Calculated properties

optB88-vdW//rev-vdW-DF2 gives the reaction MoOCl4(g) + 4/3 Al(CH3)3(g) → Mo(s) + 4/3 AlCl3(g) + CO(g) + 3/2 H2(g) + 3 CH3(g) (remark: this method missed its lab check, putting depositions too far uphill) an electronic reaction energy of 4.21 eV, a reaction free energy with each gas at 1 bar (200 °C) of 0.87 eV, a reaction free energy with each gas at 1 bar (300 °C) of 0.29 eV and a reaction free energy with each gas at 1 bar (400 °C) of -0.29 eV.
RPBE//rev-vdW-DF2 predicts that the reaction Rh(CH2CHCH2)3(g) + 9/2 N2H4(g) → Rh(s) + 6 HCN(g) + 15/2 H2(g) + 3/2 N2(g) + 3 CH4(g) (remark: this method missed its lab check, putting depositions too far uphill) has an electronic reaction energy of 1.06 eV, a reaction free energy with each gas at 1 bar (200 °C) of -9.47 eV, a reaction free energy with each gas at 1 bar (300 °C) of -11.19 eV and a reaction free energy with each gas at 1 bar (400 °C) of -12.93 eV.
rev-vdW-DF2 predicts that the reaction CoH(PF3)4(g) + 1/2 AlCl3(g) → Co(s) + 1/2 AlCl(g) + 4 PF3(g) + HCl(g) (remark: this method missed its lab check, putting depositions too far uphill) has an electronic reaction energy of 3.79 eV, a reaction free energy with each gas at 1 bar (200 °C) of 0.48 eV, a reaction free energy with each gas at 1 bar (300 °C) of -0.15 eV and a reaction free energy with each gas at 1 bar (400 °C) of -0.76 eV.
rev-vdW-DF2 predicts that the reaction 11/2 [Al(N(CH3)2)3]2(g) + 2 TaF5(g) → Ta2Al(s) + 10 Al(N(CH3)2)2F(g) + 13 CH3NCH2(g) + 13/2 H2(g) (remark: this method missed its lab check, putting depositions too far uphill) has an electronic reaction energy of 25.76 eV, a reaction free energy with each gas at 1 bar (200 °C) of 5.29 eV, a reaction free energy with each gas at 1 bar (300 °C) of 1.57 eV and a reaction free energy with each gas at 1 bar (400 °C) of -2.14 eV.